ωB97X-D3(BJ) predicts that gaseous GaMe3(py)⁺ (doublet, cation of: trimethyl(pyridine)gallium) has a smallest gallium–carbon internuclear separation (central atom to ligand) of 1.947 angstrom, a longest Ga(center)–C(ligand) distance of 2.429 angstrom, a Ga–N interatomic distance of 2.036 angstrom, a smallest C–Ga–C bond angle of 98 degrees, a maximum C-Ga-C angle of 138 degrees and a θ_min(C–Ga–N) of 95 degrees.